bare RuAl(110) surface, surface Ru atom (bonded to 6 Al and 4 Ru, and to Cl of the adsorbate; 0.1 Å above the adsorbate-free surface's top heavy atom) beside intact adsorbed PCl3, adsorbate coverage of 1.00 per nm² / r2SCAN+rVV10 (remark: at best metastable, as a reacted form is lower) / d_min(Ru–Al): 2.57 angstrom / max. Ru-Al bond distance: 2.65 angstrom / length of the shortest ruthenium–ruthenium bond: 2.97 angstrom / Ru-Ru bond length (max): 3.04 angstrom / Ru–Cl bond length to the adsorbate: 2.46 angstrom